Calculated properties

Compound; Space group; Theory; Calculated HISS band gap [eV]; Calculated difference between the lowest direct and fundamental band gaps (E_dir − E_g) in HISS [eV]
Cd4 I2 P1 Sb1; Pc; HISS; 2.03; 0.00
SrHgSiS4; Pnn2; HISS; 3.39; 0.17